Calculated properties

According to PBE, rock-salt ErSb in Fm3̄m has a lattice parameter a of 6.244 Å, a ρ_calc of 7.884 g cm⁻³ and a mean nearest-neighbour (NN) spacing of 3.122 Å. As measured, it has a = 6.11 Å (NaCl type).